Computed values

| Compound | Symmetry | System | Functional | Ionization energy [eV] |
|---|---|---|---|---|
| CaNb2O6(010) surface | C2/m, no. 12 | 5.7-Å-thick slab | r2SCAN+D3(BJ)-ATM | 6.77 |
| AgCuHgSiS4(100) surface | I-4, no. 82 | 5.5-Å-thick slab | HSE06 | 6.53 |